| compound | space group | system | functional | remark | result |
|---|---|---|---|---|---|
| interstitial of Co within the atomic layer of free-standing single-layer InSe | - | - | dielectric-dependent range-separated hybrid r2SCAN | the defect holds the carrier little better than the perfect sheet does; such values missed their lab check | transition level above valence band (+2/+1) -0.11 eV; transition level below conduction band (+2/+1) 3.29 eV; transition level relative to the vacuum level (+2/+1) -7.06 eV |
| wurtzite GaN | P63mc | Sn on Ga's site next to a vacancy of N, in its lowest form at each charge | r2SCAN meta-GGA | not checked against measurements | transition level above valence band (+2/+1) 1.88 eV; pressure coefficient of the transition level's height above the valence band (+2/+1) -13 meV/GPa; pressure coefficient of the transition level's depth below the conduction band (+2/+1) 48 meV/GPa |
| alpha-MoO3 | - | B atom occupying a Mo lattice site | r2SCAN+rVV10 with HSE06 band edges | the host's gap is unsure; the carriers probably lie mostly on the host's atoms | transition level above valence band (+2/+1) 0.63 eV; transition level below conduction band (+2/+1) 2.62 eV; transition level above valence band (+1/0) 2.00 eV; transition level below conduction band (+1/0) 1.25 eV; transition level above valence band (0/-1) 2.46 eV; transition level below conduction band (0/-1) 0.79 eV |
| sapphire (Al2O3) | - | Hf–O complex (Hf_Al–O_i), ground-state configuration in each charge state | r2SCAN meta-GGA | not checked against measurements | transition level above valence band (+1/-1) 2.54 eV; pressure coefficient of the transition level's height above the valence band (+1/-1) -3 meV/GPa; pressure coefficient of the transition level's depth below the conduction band (+1/-1) 53 meV/GPa |
| luzonite Ga3AlAs4 | No. 215 | Sr atom occupying an Al lattice site, ordered alloy | HSE06 hybrid DFT | not converged with the cell's size; a lower state may be missing; a charge may not be stable; not checked against measurements | transition level above valence band (+1/0) 0.04 eV; transition level below conduction band (+1/0) 1.63 eV |
| zinc selenide (ZnSe) | - | Re atom occupying a Zn lattice site | DD-RSH-CAM | spin-orbit coupling matters here, and is left out; less sure for a partly filled d or f shell | transition level above valence band (+2/+1) 0.68 eV; transition level below conduction band (+2/+1) 2.41 eV; transition level above valence band (+1/0) 1.46 eV; transition level below conduction band (+1/0) 1.62 eV |
| 4H-SiC | - | Ga–Sc complex (Ga_Si–Sc_Si), ground-state configuration in each charge state | HSEsol | the spin is unsure; not checked against measurements | transition level above valence band (0/-1) 0.35 eV; pressure coefficient of the transition level's height above the valence band (0/-1) 4 meV/GPa; pressure coefficient of the transition level's depth below the conduction band (0/-1) -1 meV/GPa |
| 2H-MoSe2 | - | Li atom occupying a Mo lattice site | r2SCAN+rVV10 with HSE06 band edges | a charge may not be stable | transition level above valence band (+1/0) 0.09 eV; transition level below conduction band (+1/0) 1.30 eV; transition level above valence band (0/-1) 0.27 eV; transition level below conduction band (0/-1) 1.13 eV |
| gallium aluminum arsenide (Ga7AlAs8) | No. 216 | P interstitial defect, ordered alloy | HSE06 hybrid DFT | a lower state may be missing; spin-orbit coupling matters here, and is left out; a charge may not be stable; this method missed its lab check | transition level above valence band (+1/0) 0.81 eV; transition level below conduction band (+1/0) 0.68 eV; transition level above valence band (0/-1) 0.87 eV; transition level below conduction band (0/-1) 0.62 eV |
| GaAl3P4 | P-43m | interstitial Cr, an ordered alloy | HSE06 hybrid DFT | a lower state may be missing; a less sure level; may be too deep; less sure for a partly filled d or f shell; this method missed its lab check | transition level above valence band (+1/0) 2.24 eV; transition level below conduction band (+1/0) 0.07 eV |
| CaF2 | Fm-3m | La on Ca's site, net spin 0 μB at charge -1 and 1 μB at charge -2 | DD-r2SCAN | - | transition level above valence band (-1/-2) 11.79 eV; transition level below conduction band (-1/-2) 0.97 eV |
| Al2SbAs | No. 115 | Ru atom occupying an Al lattice site, ordered alloy | r2SCAN+rVV10 with HSE06 band edges | spin-orbit coupling matters here, and is left out; less sure for a partly filled d or f shell | transition level above valence band (+1/0) 0.55 eV; transition level below conduction band (+1/0) 0.78 eV; transition level above valence band (0/-1) 1.16 eV; transition level below conduction band (0/-1) 0.17 eV |
| gallium aluminum nitride (GaAl7N8) | No. 8 | vanadium atom occupying a Ga lattice site, ordered alloy | r2SCAN with HSE06 band edges | less sure for a partly filled d or f shell; the host's gap may be too narrow; this method missed its lab check | transition level above valence band (+2/+1) 1.70 eV; transition level below conduction band (+2/+1) 3.53 eV; transition level above valence band (+1/0) 2.56 eV; transition level below conduction band (+1/0) 2.67 eV; transition level above valence band (0/-1) 4.76 eV; transition level below conduction band (0/-1) 0.47 eV |
| magnesium zinc selenide (MgZn7Se8) | No. 216 | Ru atom occupying a Mg lattice site, ordered alloy | r2SCAN with HSE06 band edges | less sure for a partly filled d or f shell; the host's gap may be too narrow | transition level above valence band (+2/+1) 0.65 eV; transition level below conduction band (+2/+1) 1.85 eV; transition level above valence band (+1/0) 1.21 eV; transition level below conduction band (+1/0) 1.28 eV; transition level above valence band (0/-1) 1.92 eV; transition level below conduction band (0/-1) 0.58 eV |
| HfZrO4 | P21 | Sr on Zr's site, an ordered alloy | r2SCAN with HSE06 band edges + a polaron self-interaction correction | a charge may not be stable; the host's gap may be too narrow; the carriers probably lie mostly on the host's atoms | transition level above valence band (-1/-2) 1.23 eV; transition level below conduction band (-1/-2) 4.48 eV |
| ceria (CeO2) | Fm-3m | vanadium (V, which isn't a vacancy) on Ce's site | DD-RSH-CAM | less sure for a partly filled d or f shell; r2SCAN misplaces the host's 4f levels; this method missed its lab check | transition level above valence band (+2/+1) 1.09 eV; transition level below conduction band (+2/+1) 4.05 eV; transition level above valence band (+1/-1) 3.06 eV; transition level below conduction band (+1/-1) 2.07 eV |
| beta-Si3N4 | P63/m | Tc on Si's site, net spin 0 μB at charge -1 and 1 μB at charge -2 | HISS | this method missed its lab check | transition level above valence band (-1/-2) 5.24 eV; transition level below conduction band (-1/-2) 1.38 eV |
| Si2CN4 | No. 41 | Cr atom occupying a Si lattice site | r2SCAN with HSE06 band edges | less sure for a partly filled d or f shell; the carriers may be the host's own; a charge may not be stable; the host's gap may be too narrow; this method missed its lab check | transition level above valence band (-1/-2) 4.58 eV; transition level below conduction band (-1/-2) 1.19 eV |
| cadmium telluride (CdTe) | - | Si interstitial defect | HSE06 hybrid DFT | a lower state may be missing; spin-orbit coupling matters here, and is left out; this method missed its lab check | transition level above valence band (+2/0) 1.13 eV; transition level below conduction band (+2/0) 0.44 eV |
| alpha-GeSe | - | Cu atom occupying a Ge lattice site | DD-RSH-CAM | may be too deep; less sure for a partly filled d or f shell; this method missed its lab check | transition level above valence band (0/-1) 0.09 eV |
| CuAu-I ordered InGaAs2 | - | Pd atom occupying a Ga lattice site, M_tot = 1 μ_B at q = 0, M_tot = 0 μ_B at q = -1 | r2SCAN meta-GGA | one charge would lose its carrier to a band; this method missed its lab check | transition level above valence band (0/-1) 0.31 eV; transition level below conduction band (0/-1) -0.01 eV |
| cassiterite (SnO2) | - | S atom occupying an O lattice site, M_tot = 1 μ_B at q = +1, M_tot = 0 μ_B at q = 0 | HSE06 hybrid DFT | one charge is never the lowest (negative U) | transition level above valence band (+1/0) 1.07 eV; transition level below conduction band (+1/0) 1.79 eV |
| zinc telluride (ZnTe) | - | Au interstitial defect | HSE06 hybrid DFT | a lower state may be missing; spin-orbit coupling matters here, and is left out; less sure for a partly filled d or f shell; a charge may not be stable; this method missed its lab check | transition level above valence band (+1/0) 1.80 eV; transition level below conduction band (+1/0) 0.52 eV; transition level above valence band (0/-1) 1.89 eV; transition level below conduction band (0/-1) 0.43 eV |
| cubic SrTiO3 | Pm-3m | Re on Ti's site | r2SCAN with HSE06 band edges | spin-orbit coupling matters here, and is left out; less sure for a partly filled d or f shell; a charge may not be stable; the host's gap is unsure | transition level above valence band (+3/+2) 2.08 eV; transition level below conduction band (+3/+2) 1.25 eV; transition level above valence band (+2/+1) 2.26 eV; transition level below conduction band (+2/+1) 1.07 eV |
| diamond cubic Si | Fd-3m | interstitial Si, net spin 1 μB at charge +1 and 0 μB at charge 0, in a metastable form at charge +1 | r2SCAN meta-GGA | one charge is never the lowest (negative U); this method missed its lab check | transition level above valence band (+1/0) 0.51 eV; transition level below conduction band (+1/0) 0.26 eV |
| c-BN | - | Si–vacancy complex (Si_B–Vac_B), ground-state configuration in each charge state | r2SCAN meta-GGA | not checked against measurements | transition level above valence band (-1/-2) 2.44 eV; pressure coefficient of the transition level's height above the valence band (-1/-2) 6 meV/GPa; pressure coefficient of the transition level's depth below the conduction band (-1/-2) -3 meV/GPa |
| magnesium zinc selenide (MgZnSe2) | No. 115 | P atom occupying a Se lattice site, ordered alloy | G0W0@r2SCAN + r2SCAN+rVV10 relaxation energies | the host's gap may be too narrow; not converged with the cell's size; not checked against measurements | transition level above valence band (0/-1) 1.32 eV |
| Zn4SeS3 | P-43m | La on Zn's site, an ordered alloy | DD-RSH-CAM | less sure for a partly filled d or f shell; a charge may not be stable; the carriers may be the host's own; this method missed its lab check | transition level above valence band (+1/-1) 3.60 eV; transition level below conduction band (+1/-1) 0.11 eV |
| scandium aluminum nitride (ScAl7N8) | No. 8 | Ir atom occupying an Al lattice site, alloy with ordered site occupancy, 2a crystallographic site with 4 adjacent nitrogen atoms, 1.91 Å away on average | r2SCAN with HSE06 band edges | spin-orbit coupling matters here, and is left out; less sure for a partly filled d or f shell; the host's gap may be too narrow | transition level above valence band (-1/-2) 3.91 eV; transition level below conduction band (-1/-2) 1.44 eV |
| ZrSiO4 | I41/amd | P on Si's site next to interstitial H, in its lowest form at each charge | DD-r2SCAN | the pair may not be bound; not checked against measurements | transition level above valence band (+2/0) 5.02 eV; pressure coefficient of the transition level's height above the valence band (+2/0) -3 meV/GPa; pressure coefficient of the transition level's depth below the conduction band (+2/0) 30 meV/GPa |
| cubic Y2O3 | Ia-3 | Cu on Y's site, on the Y site with 6 O neighbours at a mean 2.28 Å, net spin 1 μB at charge +1 and 2 μB at charge 0, in a metastable form at charge 0 | DD-r2SCAN | - | transition level above valence band (+1/0) 1.43 eV; transition level below conduction band (+1/0) 5.39 eV |
| 2H-MoTe2 | - | Be atom occupying a Mo lattice site | HSE06 hybrid DFT | not converged with the cell's size; a charge may not be stable | transition level above valence band (+1/0) 0.08 eV; transition level below conduction band (+1/0) 1.13 eV |